Calculated properties

crystal; space group; system; method; volume per atom [Å3/atom]
ordered Rb0.5Li0.5BaCl3; P4/mmm; under 3 GPa pressure; PBE; 38
CaCu2O2; I4_1/amd; -2% isotropic strain within the (001) plane; PBE; 13
AlB3As4; Pmm2; under 1.5 GPa pressure; PBE+D3(BJ); 18
Cs2Te; P63/mmc; -; PBE; 51